We ran DFT (PBEsol) on Nb$_3$TiSi$_2$Sn$_2$ (space group P3m1, trigonal) and found that its energy of formation is -0.31 eV per atom.
When KYFeCl$_6$ (space group P312, trigonal) is calculated with TPSS (remark: doubtful: it includes the strain energy of another functional's geometry), the energy of formation is -1.76 eV per atom.
When Ba2Ru4As3P (space group Amm2) is calculated with N12, the energy of formation is -0.77 eV per atom.
When VMn$_2$ (space group I4/mmm, tetragonal) is calculated with RPA@PBEsol (remark: doubtful: it includes the strain energy of another functional's geometry), the energy of formation is -0.11 eV per atom.